First-principles data

According to Boltzmann equation in PET-MAD, on a structure that the potential relaxed and DFT didn't, BiRuSe [P21/c] (temperature: 300) has a relative coherence contribution to the lattice thermal conductivity at 300 K (BTE, machine-learned potential) of 0.55 %, a four-phonon scattering fraction for heat-carrying phonons at 300 K (BTE, MLIP) of 2.0 %, a phonon mean-free-path at a normalised accumulated thermal conductivity of 0.5 at 300 K (Peierls–Boltzmann equation, ML interatomic potential) of 110.3 nm, a BTE-calculated a-axis lattice thermal conductivity κ$_L$ at T = 300 K using a machine learning potential (MLP) of 11.38 W/mK, a phononic thermal conductivity κ$_{ph}$ parallel to the crystallographic b axis at 300 K from the BTE with a machine learning potential (MLP) of 11.41 W/mK and a κ$_L$,c(300 K) from MLIP + phonon BTE of 11.77 W/mK. According to r2SCAN+rVV10 with the gap of HSE06, with independent particles, As2O2S [Pc] (gap: HSE06, wavelength: 193, period: 100, width: 30, height: 150) has a refractive index n of the film at 193 nm of 2.05 and a k$_{film}$(193 nm) of 1.22. At the LDA level, B1 La1 Rh3 Si1 [P$\bar{6}$m2, #187] shows an average volume per atom of 14.6 Å^3/atom. At the r2SCAN level, the (10-13) surface of PtTl [P6/mmm] shows an E$_{vac}$ − E$_F$ of 4.24 eV. At the r2SCAN level, nickel monophosphide (NiP) [Fm$\bar{3}$m, #225] shows a magnetic moment of 0.00 μB/atom. According to HSE06, Gd3PSe3 [Pm-3m] has a computed energy gap of 0.71 eV. According to r2SCAN, Mn1 O8 Tb2 V1 [I$\bar{4}$m2, #119] (remark: 4f moments left out; the magnetic order is undecided) has a largest atom-resolved magnetic moment of 1.45 μB, a saturation magnetization of 0.15 T and an energy of the lowest non-ferromagnetic order relative to the ferromagnetic state of -2 meV per magnetic atom. According to PBEsol, Al20 Fe7 Ga4 [Pm$\bar{3}$, #200] has a formation energy from the elements of -0.30 eV per atom.